DFT results

formula & method & length of the newly formed Ru–O bond in the first product [Å] & Mayer bond order of the first product's new ruthenium–oxygen bond & Hirshfeld partial charge on the Ru atom of the first product [e] & H-F distance (new bond, second product) [Å] & Mayer bond index for the H-F bond formed in the second product \\
\hline
gas-phase protonolysis RuOF4 + CH3CH(CH3)OH → RuO(CH3CH(CH3)O)F3 + HF & ωB97X-D3(BJ) & 1.82 & 1.01 & 0.95 & 0.93 & 0.97 \\